{"compound": "C₁₅H₁₅NO₃", "space_group": "P2₁", "method": "HSE06 hybrid DFT", "calculated direct gap Eg^dir [eV]": 5.14, "calculated Eg^SOC [eV]": 5.12}